First-principles data

According to r2SCAN, tetragonal barium praseodymium zinc sulfide (BaPr2ZnS5) (space group No. 140) has a n(Ba 5p) per atom summed over filled states of 6.0, an occupied Ba 5p band center relative to the valence band maximum of -12.43 eV, a n(Pr 5d) per atom summed over filled states of 1.8, a n(Zn 3d) per atom summed over filled states of 10, an occupied Zn 3d band center relative to the valence band maximum of -6.52 eV and a n(S 3p) per atom summed over filled states of 5.0. At the r2SCAN level, SrRuO3 (space group P63/mmc) shows a n(Ru 4d) per atom summed over filled states of 5.9, a Ru 4d-band center vs. E_F (occupied states) of -4.39 eV, a n(O 2p) per atom summed over filled states of 5.0 and an O 2p-band center vs. E_F (occupied states) of -4.57 eV. According to r2SCAN, cubic palladium titanium sulfide (PdTi2S4) (space group No. 227) has a n(Pd 4d) per atom summed over filled states of 9.1, a Pd 4d-band center vs. E_F (occupied states) of -2.45 eV, a n(Ti 3d) per atom summed over filled states of 2.6, a Ti 3d-band center vs. E_F (occupied states) of -3.20 eV, a n(S 3p) per atom summed over filled states of 4.6 and a S 3p-band center vs. E_F (occupied states) of -4.04 eV. At the r2SCAN level, tetragonal ordered Hf0.5Ti0.5Au (space group No. 99) shows a n(Hf 5d) per atom summed over filled states of 3.1, a Hf 5d-band center vs. E_F (occupied states) of -2.19 eV, a n(Ti 3d) per atom summed over filled states of 2.9, a Ti 3d-band center vs. E_F (occupied states) of -1.51 eV, a n(Au 5d) per atom summed over filled states of 9.6 and an Au 5d-band center vs. E_F (occupied states) of -5.21 eV. At the r2SCAN level, monoclinic intermetallic LaFe3Al9 (space group No. 12) shows a n(La 5d) per atom summed over filled states of 2.6, a La 5d-band center vs. E_F (occupied states) of -2.76 eV, a n(La 4f) per atom summed over filled states of 0.2, a La 4f-band center vs. E_F (occupied states) of -1.56 eV, a n(Fe 3d) per atom summed over filled states of 6.9 and a Fe 3d-band center vs. E_F (occupied states) of -2.21 eV. According to r2SCAN+U, tetragonal lanthanum nickel oxide (La2NiO4) (space group No. 138) has a n(La 5d) per atom summed over filled states of 1.2, an occupied La 5d band center relative to the valence band maximum of -3.21 eV, a n(La 4f) per atom summed over filled states of 0.2, an occupied La 4f band center relative to the valence band maximum of -2.34 eV, a n(Ni 3d) per atom summed over filled states of 8.2 and an occupied Ni 3d band center relative to the valence band maximum of -2.80 eV. At the r2SCAN level, rhombohedral NaTl2SbO6 (space group No. 146) shows a n(Tl 6s) per atom summed over filled states of 0.8, an occupied Tl 6s band center relative to the valence band maximum of -4.98 eV, a n(Tl 6p) per atom summed over filled states of 0.7, an occupied Tl 6p band center relative to the valence band maximum of -2.56 eV, a n(Sb 5s) per atom summed over filled states of 0.7 and an occupied Sb 5s band center relative to the valence band maximum of -7.19 eV. At the r2SCAN+rVV10 level, rhombohedral La8As3NTe4 (space group No. 166) shows a n(Te 5p) per atom summed over filled states of 4.4 and a Te 5p-band center vs. E_F (occupied states) of -3.43 eV. According to r2SCAN+rVV10, monoclinic cesium potassium bismuth chloride (Cs2KBiCl6) (space group No. 14) has a n(Cs 5p) per atom summed over filled states of 6.0, an occupied Cs 5p band center relative to the valence band maximum of -6.32 eV, a n(K 3p) per atom summed over filled states of 6.0, an occupied K 3p band center relative to the valence band maximum of -11.46 eV, a n(Bi 6s) per atom summed over filled states of 2.0 and an occupied Bi 6s band center relative to the valence band maximum of -8.54 eV. At the r2SCAN+rVV10 level, trigonal ordered Hg1.5Cd1.5SbBr3 (space group No. 164) shows a n(Sb 5p) per atom summed over filled states of 4.0, an occupied Sb 5p band center relative to the valence band maximum of -1.41 eV, a n(Br 4p) per atom summed over filled states of 5.7 and an occupied Br 4p band center relative to the valence band maximum of -2.20 eV. At the r2SCAN+rVV10 level, monoclinic RbAuBrCl2 (space group No. 12) shows a n(Cl 3p) per atom summed over filled states of 5.5 and an occupied Cl 3p band center relative to the valence band maximum of -2.75 eV. According to r2SCAN, tetragonal yttrium bismuth plutonium oxide (YBiPuO2) (space group No. 107) has a n(Pu 6d) per atom summed over filled states of 1.6, a Pu 6d-band center vs. E_F (occupied states) of -4.58 eV, a n(Pu 5f) per atom summed over filled states of 5.2, a Pu 5f-band center vs. E_F (occupied states) of -1.18 eV, a n(O 2p) per atom summed over filled states of 4.8 and an O 2p-band center vs. E_F (occupied states) of -5.07 eV. At the r2SCAN+rVV10 level, triclinic C8H19N2O2PS2 (space group No. 2) shows a n(O 2p) per atom summed over filled states of 4.6, an occupied O 2p band center relative to the valence band maximum of -4.83 eV, a n(N 2p) per atom summed over filled states of 3.7, an occupied N 2p band center relative to the valence band maximum of -5.58 eV, a n(S 3p) per atom summed over filled states of 4.5 and an occupied S 3p band center relative to the valence band maximum of -1.24 eV. According to r2SCAN, monoclinic intermetallic MgRh2Cu (space group No. 12) has a n(Rh 4d) per atom summed over filled states of 8.5, a Rh 4d-band center vs. E_F (occupied states) of -2.31 eV, a n(Cu 3d) per atom summed over filled states of 9.8 and a Cu 3d-band center vs. E_F (occupied states) of -2.73 eV. According to r2SCAN, orthorhombic intermetallic NbNiPt2 (space group No. 59) has a n(Nb 4d) per atom summed over filled states of 4.2, a Nb 4d-band center vs. E_F (occupied states) of -3.43 eV, a n(Ni 3d) per atom summed over filled states of 8.9, a Ni 3d-band center vs. E_F (occupied states) of -1.66 eV, a n(Pt 5d) per atom summed over filled states of 8.9 and a Pt 5d-band center vs. E_F (occupied states) of -4.13 eV. At the r2SCAN level, MgTaTeO6 (space group P-31c) shows a n(O 2p) per atom summed over filled states of 5.0 and an O 2p-band center vs. E_F (occupied states) of -4.62 eV. According to r2SCAN, orthorhombic niobium boride (Nb2B3) (space group No. 63) has a n(Nb 4d) per atom summed over filled states of 4.1, a Nb 4d-band center vs. E_F (occupied states) of -3.83 eV, a n(B 2p) per atom summed over filled states of 2.5 and a B 2p-band center vs. E_F (occupied states) of -5.51 eV. At the r2SCAN level, tetragonal intermetallic NbMoAl6 (space group No. 123) shows a n(Nb 4d) per atom summed over filled states of 4.8, a Nb 4d-band center vs. E_F (occupied states) of -2.65 eV, a n(Mo 4d) per atom summed over filled states of 5.7, a Mo 4d-band center vs. E_F (occupied states) of -2.66 eV, a n(Al 3p) per atom summed over filled states of 2.1 and an Al 3p-band center vs. E_F (occupied states) of -4.43 eV. At the r2SCAN+rVV10 level, cubic silver plutonium sulfide (AgPu2S4) (space group No. 227) shows a n(Ag 4d) per atom summed over filled states of 9.8, an Ag 4d-band center vs. E_F (occupied states) of -3.39 eV, a n(Pu 6d) per atom summed over filled states of 2.2, a n(Pu 5f) per atom summed over filled states of 5.1, a Pu 5f-band center vs. E_F (occupied states) of -1.40 eV and a n(S 3p) per atom summed over filled states of 4.5. According to r2SCAN, monoclinic intermetallic Hf4Rh2In5 (space group No. 10) has a n(Hf 5d) per atom summed over filled states of 3.0, a Hf 5d-band center vs. E_F (occupied states) of -2.54 eV, a n(Rh 4d) per atom summed over filled states of 8.2, a Rh 4d-band center vs. E_F (occupied states) of -3.38 eV, a n(In 5s) per atom summed over filled states of 1.1 and an In 5s-band center vs. E_F (occupied states) of -5.99 eV. At the r2SCAN level, monoclinic Ba2RuOF6 (space group No. 9) shows a n(F 2p) per atom summed over filled states of 5.7 and an occupied F 2p band center relative to the valence band maximum of -4.23 eV. At the r2SCAN+rVV10 level, cubic Ba6Pb2NF (space group No. 225) shows a n(N 2p) per atom summed over filled states of 4.8, a N 2p-band center vs. E_F (occupied states) of -2.30 eV, a n(F 2p) per atom summed over filled states of 5.7 and a F 2p-band center vs. E_F (occupied states) of -7.48 eV. According to r2SCAN, orthorhombic intermetallic BaLaPt10 (space group No. 47) has a n(Pt 5d) per atom summed over filled states of 9.0 and a Pt 5d-band center vs. E_F (occupied states) of -3.18 eV. According to r2SCAN, orthorhombic ordered Hf2.5Ti2.5Ge3 (space group No. 38) has a n(Ge 4p) per atom summed over filled states of 3.1 and a Ge 4p-band center vs. E_F (occupied states) of -3.24 eV. At the r2SCAN+rVV10 level, monoclinic rubidium cerium yttrium sulfide (Rb2CeYS4) (space group No. 10) shows a n(Rb 4p) per atom summed over filled states of 6.0, an occupied Rb 4p band center relative to the valence band maximum of -11.98 eV, a n(Ce 5d) per atom summed over filled states of 1.7, a n(Ce 4f) per atom summed over filled states of 1.2, an occupied Ce 4f band center relative to the valence band maximum of -0.34 eV and a n(Y 4d) per atom summed over filled states of 1.7. At the r2SCAN level, orthorhombic silver aluminum oxide (AgAl11O17) (space group No. 40) shows a n(Ag 4d) per atom summed over filled states of 10, an occupied Ag 4d band center relative to the valence band maximum of -1.05 eV, a n(Al 3p) per atom summed over filled states of 0.7, an occupied Al 3p band center relative to the valence band maximum of -4.33 eV, a n(O 2p) per atom summed over filled states of 5.2 and an occupied O 2p band center relative to the valence band maximum of -3.23 eV. At the r2SCAN level, tetragonal intermetallic La2YMgCo (space group No. 123) shows a n(Co 3d) per atom summed over filled states of 7.9 and a Co 3d-band center vs. E_F (occupied states) of -2.12 eV. At the r2SCAN level, trigonal intermetallic MnAuSn2 (space group No. 164) shows a n(Mn 3d) per atom summed over filled states of 5.6, a Mn 3d-band center vs. E_F (occupied states) of -3.35 eV, a n(Au 5d) per atom summed over filled states of 9.5, an Au 5d-band center vs. E_F (occupied states) of -5.56 eV, a n(Sn 5s) per atom summed over filled states of 1.6 and a Sn 5s-band center vs. E_F (occupied states) of -7.40 eV. According to r2SCAN+U, cubic terbium copper iron oxide (TbCu3Fe4O12) (space group No. 204) has a n(Tb 5d) per atom summed over filled states of 1.2, an occupied Tb 5d band center relative to the valence band maximum of -3.20 eV, a n(Cu 3d) per atom summed over filled states of 9.1, an occupied Cu 3d band center relative to the valence band maximum of -3.94 eV, a n(Fe 3d) per atom summed over filled states of 5.6 and an occupied Fe 3d band center relative to the valence band maximum of -5.51 eV. At the r2SCAN+rVV10 level, monoclinic C6H9N2O5P (space group No. 9) shows a n(O 2p) per atom summed over filled states of 5.0, an occupied O 2p band center relative to the valence band maximum of -2.60 eV, a n(N 2p) per atom summed over filled states of 3.8 and an occupied N 2p band center relative to the valence band maximum of -5.45 eV. At the r2SCAN+rVV10 level, tetragonal intermetallic YAgBi2 (space group No. 129) shows a n(Bi 6p) per atom summed over filled states of 3.6 and a Bi 6p-band center vs. E_F (occupied states) of -2.85 eV. At the r2SCAN level, La2Cu3Au2 (space group C2/m) shows a n(Au 5d) per atom summed over filled states of 9.6 and an Au 5d-band center vs. E_F (occupied states) of -5.17 eV.